Calculated properties

HSE06 hybrid DFT predicts that BaRh6Si4 (space group P-6m2) has an elastic constant C33 of 287.9 GPa, an elastic constant C44 of 97.44 GPa and a polycrystalline Poisson's ratio ν (Hill average) of 0.308.
rMS-RPBEl gives Cu1 Mg1 P2 Y1 (space group P3m1) (remark: doubtful: it includes the strain energy of another functional's geometry) a ΔEf of -0.93 eV atom⁻¹.
HSE06 hybrid DFT gives a neutral vacancy on the rhodium sublattice (V_Rh) in Ca1 Mg8 Rh4 (space group C2/m) (vs. pure elements, 26 atoms/cell) (remark: doubtful: it includes the strain energy of another functional's geometry) a defect formation enthalpy ΔHf of 2.22 eV.
r²SCAN+D3(BJ) gives the Ag2 Cu1 Se4 Sn1 (100) surface (space group I-42m) (thickness t = 5.7 Å) a surface energy γ of 0.69 J m-2.
HISS predicts that a substitutional zinc impurity at the silver site (Zn_Ag) in AgC2N2H4S (space group P-1) (1/6 substitution) has a calculated widest band gap in the vicinity of the Fermi level of 2.790 eV, a calculated occupied-unoccupied gap of 1.507 eV, a total magnetic moment per cell of 1 μB and a largest local spin magnetic moment μ_spin of 0.112 μB.
PET-OMat-S (machine-learned potential) predicts that a neutral Ru-on-Al antisite in Ti3Ru4Al (space group Pmmm) (32-atom cell, from the pure elements) has a defect formation enthalpy ΔHf of 2.53 eV.
MS0 predicts that Ge1 Ir2 Mg4 Si1 (space group P-6m2) has a near-Fermi-level density of states (DOS, window half-width ≈ 0.2 eV) of 0.257 states/eV per atom.
PET-OMat-S (machine-learned potential) predicts that BaSrMg10Ni4 (space group C2/m) has a polycrystalline shear modulus in the Voigt-Reuss-Hill approximation of 20.17 GPa, an E_VRH of 51.72 GPa, a highest Γ-point phonon frequency of the simulation cell of 300.5 cm^-1, an energy relative to the composition-weighted average of BaMg5Ni2 and SrMg5Ni2 in their Immm forms of 0.610 meV atom⁻¹, a polycrystalline Poisson's ratio ν (Hill average) of 0.282 and a longitudinal sound velocity vl (polycrystalline) of 4.503 km/s.
r2SCAN meta-GGA gives a substitutional sulfur impurity at the nitrogen site (S_N) (site 3 of 3) in Mo3 N5 Nb2 (space group P-6m2) (1/20 substitution) a substitution energy of 1.20 eV.
BLYP gives In1 Ni3 (space group P63/mmc) (remark: doubtful: the average over energy may be far from the value at the Fermi level itself, and can even change the other way) a spin polarization P close to the Fermi level of -19.38 %.
PBEsol+SOC gives the Co1 Ta5 (100) surface (space group C2/m) (thickness t = 4.8 Å) a surface energy γ of 3.07 J m-2.
DFT (PBEsol) gives Bi1 La3 Se2 (space group P-3m1) (remark: without LO-TO splitting) a maximum zone-center phonon frequency (no LO-TO splitting) of 174 cm^-1.
r2SCAN meta-GGA gives a neutral F vacancy (site 3 of 3) in a sheet of Sn2HfF8 (33-atom cell) a calculated widest band gap in the vicinity of the Fermi level of 2.405 eV and a calculated occupied-unoccupied gap of 1.353 eV.
DFT (PBEsol) gives neutral oxygen in an interstitial position (O_i) in La3 Pd4 (space group R-3) (28-atom host supercell, Pd-rich regime) a defect formation enthalpy ΔHf of -3.55 eV.
r²SCAN+rVV10 predicts that a neutral vacancy on the bromine sublattice (V_Br) (site 1 of 2) in Au1 Br3 Rb4 (space group Cmmm) (32-atom simulation cell) has a total magnetic moment per cell of 1 μB and a largest local spin magnetic moment μ_spin of 0.024 μB.
HISS predicts that HfVZrCrN4 (space group Pmm2) has a calculated band-gap energy of 0.00 eV.